Computed values

Calculations on TaCl5 adsorbed on a full inhibitor layer of aniline (bound by aniline → C6H6N* + ½ H2; 2.0 per nm²) on clean (110) facet of W (A = 1.48 nm² per cell) with r2SCAN+rVV10 (remark: the inhibitors move aside, over an unknown barrier) yield a shortest Cl–W distance between the molecule and the surface (Cl in the molecule, W in the surface) of 2.61 Å, a shortest distance from the molecule's Ta to an inhibitor's N of 2.10 Å, a Δz of the precursor's Ta from the undisturbed layer's top heavy atom, positive above it of 1.5 Å and a Q_Bader(adsorbate) of -0.65 e.